First-principles data

- β-Si<sub>3</sub>N<sub>4</sub>(0001) functionalized with 6.0 NH<sub>2</sub> and 6.0 NH per square nanometer, reaction N-SiH3* + N2H4 → N-SiH2(NHNH2)* + H2 (co-reactant's ligand exchange; following N-H* + SiH3(NiPr2) → N-SiH3* + HNiPr2; the grafted Si is bonded to one NH of the surface), 1.50 nm² cell: r2SCAN+rVV10 (remark: the saddle covers only a later part of the step) Si-N distance at the transition state (a bond that the reaction forms) 1.77 Å, H-N distance at the transition state (a bond that the reaction forms) 1.02 Å, H-H distance at the transition state (a bond that the reaction forms) 1.16 Å, N-H distance at the transition state (a bond that the reaction breaks, shorter of two) 1.18 Å, N-H distance at the transition state (a bond that the reaction breaks, longer of two) 3.80 Å, Si-H distance at the transition state (a bond that the reaction breaks) 1.75 Å